HSE06 run on SrRu2GeAs (space group I4mm), +2% biaxial strain in the (001) plane finished: volume = 19.4 Å³ per atom
WC run on zinc-blende GaN, uniaxially strained by +1.5% along [111] finished: computed band-gap energy = 1.44 eV [observed: unstrained GaN (zincblende, F-43m): band gap 3.3 eV (0 K)]